Computed values

With DFT-r2SCAN, we obtain for silicon segregated at the Cu(001)∥TiN(001) coincidence interface (one solute per 0.83 nm² of interface, lattice-matched at 13:9 surface cells with a 33.7° twist, mismatch strain of 1.5% and 1.5% taken up by TiN) (remark: not checked against measurements; an idealized interface, with no sites tried inside the TiN) a free-surface segregation energy of a solute from a substitutional site in bulk Cu to the TiN fracture surface (negative if bound) of 0.93 eV.
Calculations on C_O with added H near the a-Al2O3/a-InGaZnO4 interface (at a depth of 0.1 Å in amorphous InGaZnO4 from interface 2) with HISS (remark: one site in one model; a metastable level in HSE06; the defect moves or rebonds away from this site; includes a wider rearrangement of the stack; an unsure charge correction; its depth differs with its charge; the same calculation in HSE06 missed its lab check) yield a defect level (+4/+3) above EV of a-InGaZnO4 of 1.80 eV.
With DFT-r2SCAN, we obtain for an In atom (with a share of the trapped electrons; neighbours O at 2.10, 2.15, 2.19, 2.33 and 2.60 Å; nearest metal In at 3.10 Å; 1.85 Å from the defect) at an O vacancy (charge 0; the missing O was bonded to 3 In; nearest metals In at 1.7 Å, In at 1.8 Å, In at 2.1 Å, In at 3.5 Å and In at 3.8 Å) in amorphous indium zinc oxide with an atomic In:Zn ratio of 5:1 (remark: a learned potential made the glass; it may ionize in a larger cell) a change in atomic-sphere s occupancy Δns (same atom, with the defect minus without) of 0.07.
Calculations on the B–Zr complex (B(Si)–Zr(Si)) in quartz (silicon dioxide) (P3_221, trigonal) (charge 0, spin 1/2, about C1 symmetry, nucleus: Si with 4 O at 1.61 to 1.63 Å, 3.9 Å from the atom with the most spin) with DFT-HSE06 (remark: the isotropic part lacks core polarization) yield a ²⁹Si Fermi contact term of 1.45 MHz and an anisotropic ²⁹Si hyperfine constant b (A∥ = a + 2b) of -0.16 MHz.